Formula & Space group & Case & Theory & S (AMSET, n$_e$ = 10¹⁹ cm⁻³, T = 300 K) [μV/K] & AMSET-calculated power factor (PF) at 300 K, maximised over electron concentration [μW/(cm K²)] & (S²σ)_max along the best-performing axis (n-type, T = 300 K, AMSET) [μW/(cm K²)] & Ratio of the maximum n-type power factor along the best axis to the worst-axis power factor at the same carrier concentration (AMSET, 300 K) & Maximum figure of merit zT under electron doping at 300 K using an assumed lattice thermal conductivity \\
\hline
AlTe & P6$_3$/mmc, No. 194 & temperature: 300, bands: hse06, carriers: electrons, doping: 19 & AMSET (r²SCAN's bands fitted to HSE06's, with spin-orbit coupling) & -370 & 58.7 & 65.7 & 1.5 & 1.01 \\
TlBiTe$_2$ & R3m, No. 160 & temperature: 300, bands: hse06, carriers: electrons, doping: 19 & AMSET without the carriers' screening of phonons (r²SCAN's bands fitted to HSE06's, with spin-orbit coupling) & -224 & 21.9 & 28.7 & 1.5 & 0.37 \\